amino-functionalized (001) facet of monoclinic-phase HfO2, carrying 3.8 NH2 bridges and 3.8 OH bridges per nm², surface Hf atom (bonded to 5 O and N, and to O of the adsorbate; 1.2 Å below the adsorbate-free surface's top heavy atom) beside intact adsorbed CO2, coverage = 0.95/nm2 | r2SCAN+rVV10 (remark: the surface is metastable, as it has a lower form; at best metastable, as a reacted form is lower) | smallest bond length d(Hf–O) 2.06 angstrom | largest bond length d(Hf–O) 2.22 angstrom | interatomic distance between bonded Hf and N atoms 2.23 angstrom | d(Hf–O_ads) 2.18 angstrom